At the r²SCAN+D3(BJ)+SOC level, CCl₃F [Pnma] (remark: doubtful) shows an average electron effective mass of 3.90 m₀.
At the DFT (r2SCAN) level, Na₄Mn₃ZnF₁₂ [Im-3m] shows a highest spin magnetic moment among all atomic sites of 4.600 μ_B.
According to r²SCAN+D3(BJ), carbon dioxide-III has a computed minimum vertical band gap of 7.816 eV.
At the rev-vdW-DF2 level, CdO [Fm-3m] shows a reflectance at 589 nm of 22.30 %, a refractive index at 589 nm of 2.649, an imaginary refractive index (589 nm) of 0.567, a refractive index at 193 nm of 1.689 and an imaginary refractive index (193 nm) of 1.413. Measurements on CdO (Fm-3m) find a refractive index of 2.49 (monteponite (halite type), at 589 nm).
According to PET-OMAD-S (machine-learned potential), PtAg₁₅ [P-6m2] has an enthalpy of formation of 0.0 eV atom⁻¹.
At the GAM level, HgGaSe₂ [I4/mcm] shows a volume per atom of 29 A^3/atom.
According to DFT (LDA), SrMg2Ir4Si4 [I-42m] (-3% uniaxial strain along [100]) has a computed E_gap of 0.0 eV.
At the DFT-PBEsol level, Na₃VTe₄ [R3m] (at 1.5 GPa) shows a lattice parameter a of 10.76 Å, a c-axis lattice parameter of 6.588 Å, a mass density of 4.754 g/cm^3, a mean nearest-neighbor separation of 2.735 Å, a shortest V nearest-neighbour distance of 2.504 Å and a maximum first-shell V–neighbour separation r_max of 2.504 Å.
At the MACE-MPA-0 (machine-learned potential) level, Cd₂Zn₂Hg₂S₃Se₃ [P1] (P1 order with 56% unlike pairs) shows a total-energy difference E − E(ordered Cm) of 0.541 meV/atom.
According to MACE-MPA-0 (machine-learned potential), ordered CdS₀.₆₂₅Se₀.₁₂₅Te₀.₂₅ [P2/m] has an enthalpy of formation of -0.4 eV atom⁻¹.
At the GW (G₀W₀@r²SCAN) level, KPH [P1] (-1.5% uniaxial strain along [100]) shows a computed E_gap of 3.6 eV.
According to DD-r²SCANH, C₇H₁₀N₂O₂ [P-1] (at 4 GPa) has a computed E_gap of 7.5 eV.
At the HSEsol+SOC level, CeNi [R-3m] shows a volume per atom of 17 A^3/atom.
According to MACE-MPA-0 (machine-learned potential), CaIrFeP₂ [I-4m2] has an elastic stiffness c44 of 55.64 GPa, a Poisson's ratio from the Hill-averaged bulk and shear moduli of 0.217, a longitudinal sound velocity v_l (polycrystalline) of 4.676 km/s, a transverse wave speed c_T in a polycrystalline solid of 2.812 km/s and a θ_D^el of 372.6 K.
According to DFT (LDA), Ti₃Ir₂PdGaAl₂ [Amm2] has a D(E) averaged from about 0.2 eV below to about 0.2 eV above E_F of 0.448 states/eV per atom.
According to DFT (r2SCAN), Au8Li [I4/mmm] has a mass density of 17.14 g/cm^3, a mean nearest-neighbor separation of 2.841 Å, a lattice parameter a of 8.713 Å, a c-axis lattice parameter of 4.038 Å and a mean bond length between the Au site and its 12 nearest neighbours of 2.894 Å.
According to MACE-MPA-0 (machine-learned potential), CoPtF₆ [P-31c] has a G_H of 24.51 GPa, an E_Hill of 62.66 GPa, an elastic stiffness c11 of 70.87 GPa, an elastic stiffness c12 of 27.49 GPa, an elastic stiffness c13 of 36.63 GPa and an elastic stiffness c33 of 84.65 GPa.
At the DFT-PBEsol level, ordered W₀.₈Mo₀.₂N [P-6m2] (-1.5% biaxial strain in the (11-20) plane) shows a D(E) averaged from about 0.2 eV below to about 0.2 eV above E_F of 0.516 states/eV per atom, a ΔE vs. the undeformed cell of 11.82 meV/atom and a mean in-plane stress σ_∥ (positive = tensile) of -12.58 GPa.
According to AK13, Sn₃O₄ (tritin tetroxide) [P2₁/c] (+1.5% uniaxial strain along [001]) has an average electron effective mass of 0.67 m₀.
At the DFT (r2SCAN) level, Nb11Ru [Immm] shows a lattice parameter a of 4.671 Å, a unit cell dimension b of 6.556 Å, a c-axis lattice parameter of 13.72 Å, a mass density of 8.877 g/cm^3, a mean nearest-neighbor separation of 2.787 Å and a shortest Nb nearest-neighbour distance of 2.767 Å.
At the rVV10 level, C₂₃H₁₁F₅O₂S₂ [P-1] (at 0.5 GPa) shows a frequency of the lowest Γ-point optical mode (negative values denote imaginary frequencies) of 37.82 cm^-1.
At the DFT-PBEsol level, ZnInSiN3 [Cc] shows an average electron effective mass of 0.23 m₀.
At the DFT-PBEsol level, MgCo2Pb [P4/mmm] shows a mass density of 9.990 g/cm^3, a mean nearest-neighbor separation of 2.670 Å, a lattice parameter a of 4.183 Å, a c-axis lattice parameter of 3.319 Å and a mean bond length between the Pb site and its 14 nearest neighbours of 2.845 Å.
According to DFT-PBEsol, GaAl₅P₄As₂ [Cm] has a m_h* (harmonic average over directions) of 0.345 m₀.